Simulation summary

A Cu dopant on a Nb site in NbIr₃ in Pm3̄m (1 out of 8) was studied in HSE, where its substitution energy E_sub equals 3.77 eV.
Within r²SCAN, a Ni dopant on a Fe site in MnFe₂ZnN in P4/mmm (1 out of 12) (remark: doubtful) is found to have a substitution energy E_sub of -0.21 eV.
A Si dopant on a C site (site 3 of 3) in Cu₂C₃S₃ in P1̄ (1 out of 12) was studied in GGA-PBEsol, where its substitution energy E_sub equals 1.03 eV.
A Na dopant on a La site in rhombohedral LaCuO₃ (1 out of 8) was studied in r2SCAN+SOC (remark: doubtful: it includes the strain energy of another functional's geometry), where its substitution energy E_sub equals 7.50 eV.
Within GGA-PBEsol, a Cd dopant on an Al site (site 1 of 3) in Al₃B₃P₄As₂ in Cm (1 out of 6) is found to have a substitution energy E_sub of 1.24 eV.
Within BEEF-vdW, a W dopant on a Mo site (site 1 of 2) in ZrTaMo₂S₈ in Pmm2 (1 out of 4) is found to have a substitution energy E_sub of 0.14 eV.
A Li dopant on a Zn site in Zr₂Cu₂Zn in P4/mbm (1 out of 6) was studied in r²SCAN, where its substitution energy E_sub equals 1.07 eV.
Within GGA-PBEsol, a Sc dopant on an Y site in La₂Y₂Lu₂O₉ in P3̄m1 (1 out of 6) is found to have a substitution energy E_sub of 0.52 eV.
Within r²SCAN, an Ag dopant on a Sn site in scrutinyite-type SnO₂ (1 out of 8) is found to have a substitution energy E_sub of 7.18 eV.
An Al dopant on a Zn site (next to 2 Ni and 7 Zn) in NiZn₆ in Cmcm (1 out of 24) was studied in r2SCAN+rVV10, where its substitution energy E_sub equals -0.36 eV.
Within HSE, a Te dopant on a W site in scheelite SrWO₄ (1 out of 10) (remark: doubtful: two programs disagree under PBEsol) is found to have a substitution energy E_sub of 5.59 eV.
Within r2SCAN+SOC, an Ag dopant on a Ta site in hexagonal TaB₂ (1 out of 24) (remark: doubtful) is found to have a substitution energy E_sub of 4.17 eV.
Ba substituting for Sr in SrZn4Si3 in P4/mmm (1 in 4) was studied in r²SCAN, where its substitution energy E_sub equals 0.05 eV.
A Pb dopant on an In site in ordered In₀.₅Ga₀.₅BP₂ in Amm2 (1 out of 4) was studied in LDA (remark: doubtful: it includes the strain energy of another functional's geometry), where its substitution energy E_sub equals 1.81 eV.
A Sc dopant on a Ti site in A15 Ti₃Ir (1 out of 24) was studied in GGA-PBEsol, where its substitution energy E_sub equals 0.70 eV.
Within HSE, Ti substituting for V (next to 8 V) in V7Co in Im-3m (1 in 28) (remark: doubtful: it includes the strain energy of another functional's geometry) is found to have a substitution energy E_sub of 0.75 eV.
A Sn dopant on a Si site (6-fold site) in SrAu₃Si₂ in P1̄ (1 out of 8) was studied in BLYP (remark: doubtful: it includes the strain energy of another functional's geometry), where its substitution energy E_sub equals -0.14 eV.
A Sb dopant on a Se site in CuIn₂AsSe₂ in I4̄m2 (1 out of 10) was studied in r2SCAN+SOC, where its substitution energy E_sub equals 1.52 eV.
A Pt dopant on a Nb site (7-fold site) in Nb₅Se₄ in I4/m (1 out of 15) was studied in PET-OMat-S (machine-learned potential), where its substitution energy E_sub equals 1.22 eV.
Within MACE-MPA-0 (machine-learned potential), a Ti dopant on a Zr site (next to 3 N) in Zr₃CN in R3m (1 out of 21) is found to have a substitution energy E_sub of 0.27 eV.
A Te dopant on a Se site (site 1 of 2) in CuBSe₂ in Pna2₁ (1 out of 16) was studied in MACE-MPA-0+D3(BJ) (machine-learned potential), where its substitution energy E_sub equals 0.88 eV.
A Sn dopant on a Ru site in B2 RuAl in Pm3̄m (1 out of 16) was studied in GGA-PBEsol, where its substitution energy E_sub equals 1.07 eV.
Within WC, a Ti dopant on a vanadium site in Ca₃V₂O₈ in C2/m (1 out of 8) (remark: doubtful: it includes the strain energy of another functional's geometry) is found to have a substitution energy E_sub of 1.49 eV.
An As dopant on a N site in Al₂NP in Pmc2₁ (1 out of 16) was studied in HSE (remark: doubtful: the cell isn't fully relaxed), where its substitution energy E_sub equals 2.06 eV.
Within HSE, a Ta dopant on a Zr site (site 1 of 2) in Zr₄ZnGaC₂ in P6̄m2 (1 out of 16) is found to have a substitution energy E_sub of 0.08 eV.
A Sb dopant on a S site (next to 1 Nb and 2 Ta) in TaNb₂WS₈ in Pmm2 (1 out of 16) was studied in rVV10, where its substitution energy E_sub equals 2.41 eV.
Within MACE-MPA-0 (machine-learned potential), a Cd dopant on a Sc site (site 3 of 3) in Sc₃In₂GaN₆ in Pm (1 out of 12) is found to have a substitution energy E_sub of 5.12 eV.
Within r2SCAN+rVV10, Co substituting for Rh (site 1 of 3) in La2Rh5B4 in Fmmm (1 in 15) is found to have a substitution energy E_sub of 1.19 eV.
Within r²SCAN, a Sn dopant on a C site in MnCO₃ in P2/c (1 out of 6) (remark: not the ground state) is found to have a substitution energy E_sub of 1.33 eV.
Within PET-MAD-S 1.6 (machine-learned potential), a Cd dopant on an In site (site 7 of 7) in In₇AsSb₆ in Cm (1 out of 21) is found to have a substitution energy E_sub of 0.57 eV.
A Pt dopant on a Ge site in β-MoGe₂ in I4/mmm (1 out of 18) was studied in optB88-vdW, where its substitution energy E_sub equals 0.80 eV.
Within r²SCAN, an O dopant on a N site in Cr₃PtN in R3̄m (1 out of 7) (remark: doubtful) is found to have a substitution energy E_sub of -5.34 eV.